Calculated properties

molybdenite (MoS2) (P6_3/mmc), nitrogen substituting for sulfur, 2H polytype, at the measured lattice, charge -1, C3v symmetry, atom: the defect's N, with 3 Mo as neighbours by DFT (r2SCAN) -> on-site force constant (stiffest axis, with all other atoms held) 15.9 eV/Å², on-site force constant (middle axis, with all other atoms held) 14.8 eV/Å², on-site force constant (softest axis, with all other atoms held) 14.6 eV/Å²
bixbyite In2O3, oxygen self-interstitial neighboring silicon substituting for indium, charge +2, C1 symmetry, atom: the defect's Si, with 6 O as neighbours by DFT (r2SCAN) -> on-site force constant (stiffest axis, with all other atoms held) 30.9 eV/Å², on-site force constant (middle axis, with all other atoms held) 19.1 eV/Å², on-site force constant (softest axis, with all other atoms held) 16.1 eV/Å²
wurtzite BeO (P63mc), B on Be's site next to a vacancy of Be, charge -1, Cs symmetry, atom: the defect's B, with 4 O as neighbours by DFT (r2SCAN) -> on-site force constant (stiffest axis, with all other atoms held) 36.9 eV/Å², on-site force constant (middle axis, with all other atoms held) 24.2 eV/Å², on-site force constant (softest axis, with all other atoms held) 23.7 eV/Å²
4H-SiC, carbon vacancy neighboring boron substituting for silicon, 4H polytype, charge 0, Cs symmetry, atom: the defect's B, with 3 C as neighbours by DFT (r2SCAN) -> on-site force constant (stiffest axis, with all other atoms held) 23.0 eV/Å², on-site force constant (middle axis, with all other atoms held) 22.1 eV/Å², on-site force constant (softest axis, with all other atoms held) 14.7 eV/Å²
diamond-cubic Ge (Fd-3m), B on Ge's site next to interstitial F, at the measured lattice, charge 0, Cs symmetry, atom: the defect's F, with 1 B and 1 Ge as neighbours by DFT (r2SCAN) -> on-site force constant (stiffest axis, with all other atoms held) 17.5 eV/Å², on-site force constant (middle axis, with all other atoms held) 1.49 eV/Å², on-site force constant (softest axis, with all other atoms held) 0.96 eV/Å²
monoclinic ZrO2, silicon substituting for zirconium neighboring nitrogen substituting for oxygen, charge +2, at a 3-fold site of O, C1 symmetry, atom: the defect's Si, with 4 O and 1 N as neighbours by DFT (r2SCAN) -> on-site force constant (stiffest axis, with all other atoms held) 34.8 eV/Å², on-site force constant (middle axis, with all other atoms held) 30.1 eV/Å², on-site force constant (softest axis, with all other atoms held) 29.5 eV/Å²
zinc-blende InP (F-43m), vacancy of P next to interstitial H, charge +2, C3v symmetry, atom: the defect's H, with 1 In as neighbours by DFT (r2SCAN) -> on-site force constant (stiffest axis, with all other atoms held) 6.75 eV/Å², on-site force constant (middle axis, with all other atoms held) 0.71 eV/Å², on-site force constant (softest axis, with all other atoms held) 0.67 eV/Å², harmonic zero-point energy with H less that with D 40 meV
MgO (Fm-3m), N on O's site next to Sc on Mg's site, charge 0, C4v symmetry, atom: the defect's N, with 1 Sc and 5 Mg as neighbours by DFT (r2SCAN) -> on-site force constant (stiffest axis, with all other atoms held) 23.7 eV/Å², on-site force constant (middle axis, with all other atoms held) 16.7 eV/Å², on-site force constant (softest axis, with all other atoms held) 16.7 eV/Å²
wurtzite AlN, carbon substituting for nitrogen neighboring beryllium substituting for aluminum, charge +4, C1 symmetry, atom: the defect's Be, with 2 N and 1 C as neighbours by DFT (r2SCAN) -> on-site force constant (stiffest axis, with all other atoms held) 25.7 eV/Å², on-site force constant (middle axis, with all other atoms held) 14.6 eV/Å², on-site force constant (softest axis, with all other atoms held) 7.14 eV/Å²
c-BN, silicon substituting for boron neighboring oxygen substituting for nitrogen, charge 0, Cs symmetry, atom: the defect's Si, with 1 O, 3 N and 1 B as neighbours by DFT (r2SCAN) -> on-site force constant (stiffest axis, with all other atoms held) 46.0 eV/Å², on-site force constant (middle axis, with all other atoms held) 42.9 eV/Å², on-site force constant (softest axis, with all other atoms held) 25.6 eV/Å²
wurtzite GaN, germanium substituting for gallium neighboring fluorine substituting for nitrogen, charge +1, Cs symmetry, atom: the defect's F, with 3 Ga as neighbours by DFT (r2SCAN) -> on-site force constant (stiffest axis, with all other atoms held) 7.80 eV/Å², on-site force constant (middle axis, with all other atoms held) 7.31 eV/Å², on-site force constant (softest axis, with all other atoms held) 5.76 eV/Å²
zinc-blende AlAs (F-43m), oxygen substituting for arsenic neighboring carbon substituting for arsenic, charge 0, Cs symmetry, atom: the defect's O, with 3 Al as neighbours by DFT (r2SCAN) (remark: further local modes may be missing) -> on-site force constant (stiffest axis, with all other atoms held) 10.4 eV/Å², on-site force constant (middle axis, with all other atoms held) 9.87 eV/Å², on-site force constant (softest axis, with all other atoms held) 5.63 eV/Å²